First-principles data

Formula; Symmetry; Case; Theory; Result
Ti2AlC MAX phase; P63/mmc; (0001) in-plane biaxial strain of +3%; DFT (PBE); "DOS within ~0.2 eV of EF 0.345 states/eV per atom; energy relative to the unstrained structure 24.67 meV atom⁻¹; mean in-plane normal stress in the tension-positive convention 9.027 GPa"
HfTiGe2; P4/mmm; -; DFT-LDA; "DOS within ~0.2 eV of EF 0.287 states/eV per atom; average vF 3.529 10⁵ m/s"
HfTiSi4; F222; -; DFT (PBE); DOS within ~0.2 eV of EF 0.345 states/eV per atom
Os; P63/mmc; pressure: 3 GPa; r2SCAN meta-GGA; "DOS within ~0.2 eV of EF 0.549 states/eV per atom; average vF 8.279 10⁵ m/s; isotropically averaged Drude plasma energy 8.676 eV; basal-plane Drude plasma energy ħω_p 8.146 eV; intraband plasma frequency ωp (E ∥ c) 9.649 eV; directionally averaged resistivity–mean free path product 5.555 10⁻¹⁶ Ω m²"
V3HfCN3; P4mm; on the lattice of Ti3HfCN3; DFT (PBE); "DOS within ~0.2 eV of EF 0.845 states/eV per atom; degree of spin polarisation around EF 16.58 %; highest spin magnetic moment among all atomic sites 0.647 μ_B"
AgCuAl2; Fm-3m; at the lattice parameters of RhCuAl2; DFT-LDA; "DOS within ~0.2 eV of EF 0.313 states/eV per atom; average vF 8.193 10⁵ m/s; second-order elastic constant C11 172.5 GPa; second-order elastic constant C12 209.9 GPa; second-order elastic constant C44 46.62 GPa"
B2 MgY; Pm-3m; -; r2SCAN meta-GGA; "DOS within ~0.2 eV of EF 1.149 states/eV per atom; average vF 3.532 10⁵ m/s; isotropically averaged Drude plasma energy 4.171 eV; directionally averaged resistivity–mean free path product 11.72 10⁻¹⁶ Ω m²"
nickeline (NiAs); -; -; r2SCAN meta-GGA; "DOS within ~0.2 eV of EF 0.486 states/eV per atom; isotropically averaged Drude plasma energy 6.619 eV; basal-plane Drude plasma energy ħω_p 6.500 eV; intraband plasma frequency ωp (E ∥ c) 6.849 eV; directionally averaged resistivity–mean free path product 8.685 10⁻¹⁶ Ω m²; product of resistivity and electron mean free path in the ab plane 9.128 10⁻¹⁶ Ω m²"